Simulation summary

LaEu2Be2Si4 (Amm2)
functional: r²SCAN
total magnetic moment per atom: 1.66 μB per atom

Na2Se3 (Cmc21)
functional: r2SCAN+rVV10
E$_{f}$: -0.78 eV per atom

Ca2NbNi3Sb3 (Imm2)
functional: PBE
crystallographic density D$_{x}$: 6.39 g/cm³
atomization energy per atom: 4.25 eV per atom

LuFeO$_{3}$ (Cmcm, orthorhombic)
functional: r2SCANh
E$_{f}$: -2.80 eV per atom

Cs$_{2}$MnPdCl$_{6}$ (P4/mmm, tetragonal), transition: Néel
functional: PBE force theorem, Monte Carlo
T_N (magnetic force theorem): 425 K

Cd$_{5}$Te$_{3}$Se$_{2}$ (R3m, rhombohedral)
functional: rev-vdW-DF2
E$_{f}$: -0.44 eV per atom

LaAu2 (Imma)
functional: PBE
cell volume per atom: 24.5 Å³/atom

Rb$_{2}$TeO$_{4}$ (rubidium tellurate) (I4/mmm, tetragonal)
functional: r2SCAN+rVV10
total magnetic moment per atom: 0.00 μB per atom

NaLaTiO$_{4}$ (Ama2, orthorhombic)
functional: r²SCAN
cell volume per atom: 14.3 Å³/atom

HfZr$_{2}$O$_{6}$ (I4$_{1}$/amd, tetragonal)
functional: r²SCAN
total magnetic moment per atom: 0.00 μB per atom

P$_{2}$NH$_{3}$F$_{2}$ (Cc, monoclinic)
functional: r2SCAN+D3
E$_{f}$: -0.92 eV per atom

Ca$_{8}$Mg$_{8}$Ti$_{3}$Si$_{5}$O$_{32}$ (Pm, monoclinic)
functional: r2SCANh
computed band-gap energy: 6.13 eV

CaMgRhH$_{5}$ (P4/nmm, tetragonal)
functional: r²SCAN
cell volume per atom: 10.2 Å³/atom

NaCuTe (P6$_{3}$/mmc, hexagonal)
functional: r2SCAN+rVV10
bulk modulus K: 39 GPa

Ag$_{2}$PdO$_{2}$ (Cmmm, orthorhombic)
functional: HSE06
total magnetic moment per atom: 0.00 μB per atom

Na$_{3}$CoAl$_{2}$O$_{6}$ (C2/m, monoclinic)
functional: r²SCAN
total magnetic moment per atom: 0.00 μB per atom